| formula | symmetry | system | method | remark | DOS within ~0.4 eV of EF [states/eV per atom] |
|---|---|---|---|---|---|
| Li3TlSe3 | Pm-3m | - | DFT-PBEsol | doubtful | 0.245 |
| Zr10CuAuSn6 | No. 162 | - | DFT-PBEsol | - | 0.785 |
| rock-salt TaC | Fm-3m | B substituting for C, 1 in 16 | DFT-PBE | - | 0.325 |
| NbSi4C5 | No. 8 | substitutional P impurity at the C site (P_{C}) (next to 4 Si), 1 in 25 | GFN1-xTB (tight binding) | - | 0.388 |
| Hf6TaC7 | No. 12 | substitutional B impurity at the C site (B_{C}) (site 3 of 4), 14.3% B | DFT-PBE | - | 0.177 |
| Ti2CGe MAX phase | - | - | AM05 | - | 0.413 |
| TiWCo6 | No. 123 | substitutional Hf impurity at the Ti site (Hf_{Ti}), 1 in 4 | DFT-r2SCAN | - | 0.832 |
| PdSbSe | No. 198 | substitutional S impurity at the Se site (S_{Se}), 1 in 8 | PW91 | - | 0.382 |